Computed values

We ran DFT-r2SCAN on the (001) facet of orthorhombic calcium scandium sulfide (CaSc2S4) [Pnma] (S termination above CaS, from the bulk band edges) and found that its EA is 4.30 eV.

We ran CCSD(T) embedded in RPA+ on N_i migration in monoclinic ZrO2 (q = +3) (remark: this method missed its lab check) and found that its E_mig (within the (1 0 0) plane) is 1.76 eV.

We ran r2SCAN with HSE06 band edges on In_Cd in tetragonal magnesium cadmium zinc sulfide (Mg2CdZnS4) [I-42m] (remark: further charges may be stable) and found that its number of unpaired electrons in the +1 charge state is 0.00 and its number of unpaired electrons in the 0 charge state is 1.

When a neutral Ba vacancy in Ba3Lu4O9 [R3] (site 3a at 0 0 0.58, Ba-rich) is calculated with DFT-r2SCAN, the formation energy E_f is 7.82 eV.

We ran DFT-HSE06 on the (010) facet of orthorhombic sodium platinum selenide (Na2PtSe2) [Cmc21] (Se termination above Na, from the bulk band edges) and found that its E_vac − E_VBM is 5.30 eV.

We ran DFT-r2SCAN on Mn4Sb3As [P-6m2] and found that its density of states at the Fermi energy including spin-orbit interaction is 0.45 per eV per atom.

When Tl_i in rhombohedral thallium neodymium sulfide (TlNdS2) [R-3m] is calculated with DFT-HSE06 (remark: 4f levels left out), the transition level ε(+/0) measured from the VBM is 1.42 eV, the transition level ε(+/0) measured down from the CBM is 0.74 eV, the transition level ε(0/-) measured from the VBM is 1.55 eV and the transition level ε(0/-) measured down from the CBM is 0.60 eV.

We ran PBE0 on the Zn_Ga-V_O complex in β-Ga2O3 [C2/m] and found that its pair binding energy for (Zn_Ga-V_O)[+] formed from Zn_Ga[-] + V_O[2+] (> 0 is attractive) is 1.32 eV and its pair binding energy for (Zn_Ga-V_O)[-] formed from Zn_Ga[-] + V_O[0] (> 0 is attractive) is 0.51 eV.

We ran DFT-r2SCAN on the Cl_O-Cu_Zn complex in wurtzite ZnO and found that its lowest total energy found for defects 3.23 Å apart minus that of the nearest pair in the 0 charge state is 0.60 eV, its lowest total energy found for defects 3.79 Å apart minus that of the nearest pair in the 0 charge state is 0.61 eV and its lowest total energy found for defects 4.57 Å apart minus that of the nearest pair in the 0 charge state is 0.59 eV.

When Be migration by the vacancy mechanism in La2O3 (hexagonal, on La's site, paired with a vacancy of La, charge -4) is calculated with CCSD(T) embedded in RPA+ (remark: The guest and the vacancy have formal charges of one sign, so they may repel, and be kept together only by the definition; In earlier runs, with structures that HSE06 relaxed itself, its barrier was 0.81 eV, so r2SCAN's may not suit this or the later methods; this method missed its lab check), the E_mig (within the (0 0 1) plane) is 1.13 eV.

When rhombohedral CaLaRh intermetallic [R-3m] is calculated with r2SCAN+rVV10, the calculated single-layer band gap is 0.00 eV.

When a wurtzite InSb(10-10) slab (InSb termination above InSb, from the bulk band edges) is calculated with r2SCAN+rVV10, the E_vac − E_VBM is 4.66 eV. Measurements on InSb (F-43m) find an ionisation energy of 4.77 eV (photothreshold).

When neutral V_Ba in monoclinic barium selenide (BaSe2) [C2/c] (Ba-rich) is calculated with r2SCAN+rVV10, the change in net magnetic moment is 0.0 μ_B.

We ran r2SCAN with HSE06 band edges on O vacancy in Bi3TaO7 [P-1] (site 2i at 0.47 0.38 0.69) and found that its zero-phonon transition energy for hole capture by the q = 0 defect is 2.05 eV, its Franck–Condon shift for hole capture at charge 0 is 1.29 eV, its avg. phonon energy (h⁺ capture at q = 0) is 24 meV, its lower bound on the Huang–Rhys factor S for hole capture in charge state 0 is 52.7, its classical hole capture barrier (q = 0) is 0.11 eV and its emission maximum assuming radiative hole capture by a center of charge 0 is 0.76 eV.

When Fe_Mg in monoclinic magnesium zinc sulfide (Mg2ZnS3) [Cc] (site 4a at 0 0.08 0, in the growth that favours it most) is calculated with r2SCAN with HSE06 band edges, the defect formation energy E^f for a mid-gap Fermi level is 0.26 eV.

We ran r2SCAN with HSE06 band edges on Y_Sr in α-Sr3P2O8 (site 3a at 0 0 0) and found that its transition level ε(+/-) measured from the VBM is 6.14 eV, its transition level ε(+/-) measured down from the CBM is 1.30 eV, its transition level ε(-/3-) measured from the VBM is 6.55 eV and its transition level ε(-/3-) measured down from the CBM is 0.89 eV.